Compound & Theory & Remark & Result \\
\hline
CoSi (111) deposited on ZnO (10-10) & r²SCAN+rVV10 & - & shortest distance across 1.66 Å; interface dipole 0.31 eV \\
junction between AlP1−xSbx (x = 0.75) and InAs (substrate: InAs(001)) & HSE06 with spin–orbit coupling & - & electron barrier from the first layer into the second -1.037 eV; hole barrier from the first layer into the second 0.113 eV; calculated first layer's gap 1.223 eV; calculated second layer's gap 0.300 eV \\
ZnAl2S4 (110) deposited on Cu2O (110) & r²SCAN+rVV10 & - & work of separation 1.08 J/m²; shortest distance across 1.78 Å; interface dipole 0.93 eV \\
Mo (110) deposited on Ba2MgWO6 (110) & r²SCAN+rVV10 & this method failed a lab check: work of separation & work of separation 1.65 J/m² \\
CaAgP (10-10) deposited on Bi2Se3 (0001) & r²SCAN+rVV10 & - & work of separation 0.75 J/m²; shortest distance across 3.10 Å; interface dipole -1.15 eV \\
MoO3 (100) deposited on cubic GeTe (100) & r²SCAN+rVV10 & - & work of separation 0.47 J/m²; shortest distance across 1.89 Å; interface dipole 2.24 eV \\
TaPd3/Ge (001) contact & r²SCAN with HSE06 band edges & this method failed its lab check & electron barrier 0.55 eV; hole barrier 0.10 eV \\
TaN (10-10) (P-6m2) deposited on KTbS2 (10-14) & r²SCAN+rVV10 & - & shortest distance across 2.38 Å; interface dipole 1.77 eV \\
Mg3La/SiGe (001) contact & r²SCAN with HSE06 band edges & this method failed its lab check & electron barrier 0.51 eV; hole barrier 0.53 eV \\
B0.6Al0.4O1.5/InP interface & r²SCAN & a learned potential made the glass; this method failed its lab check & insulator density 2.106 g/cm³; insulator's optical permittivity 2.210 \\
RhTe/SiGe (001) contact & r²SCAN & - & interface energy 0.20 J/m² \\
SrNb4O6 (001) deposited on PtTe2 (0001) & r²SCAN+rVV10 & - & work of separation 0.96 J/m²; shortest distance across 3.20 Å; contact potential -2.73 eV \\